Crystal & Theory & Base-10 logarithm of the hole concentration per cm³ & log₁₀ of the solute saturation concentration in cm⁻³ & Thermodynamic supersaturation [eV] \\
\hline
4H-SiC grown at T = 1800 °C with anion share 0.7 and doped with Al to 10^19.5 cm^-3 & HSE06 defect energies in mass action & 18.31 & 19.75 & -0.186 \\